Simulation summary

formula  system  theory  d(Zn_ads–Rh_surf), shortest [Å]  d(O_ads–Rh_surf), shortest [Å]  d(C_ads–Rh_surf), shortest [Å]  d_Zn–C of the adsorbed species [Å]  r_max(C–C), adsorbate-internal bonds [Å]  maximum Zn–O bond distance in the adsorbate [Å]
Zn(C2H5)(hexafluoroacetylacetonato) on the (111) surface of rhodium  hfac: hexafluoroacetylacetonate  rev-vdW-DF2  2.67  2.11  2.14  1.98  1.53  2.11